DFT results

alpha-As₂Se₃ by r2SCAN+rVV10 -> calculated band gap 1.50 eV; vs observed: band gap = 2.1 eV (crystalline)